First-principles data

compound; space group; functional; remark; ΔE_mix vs. Cmme BaAgCuSe₂ and Cmme BaAgCuS₂ [meV per atom]
BaAgCuSeS; C2/m; DFT-LDA; doubtful: the cell and its end members may not have kept one structure; 10.27
Ba2Ag2Cu2SeS3; Cm; GGA-PBEsol; doubtful: the cell and its end members may not have kept one structure; 0.583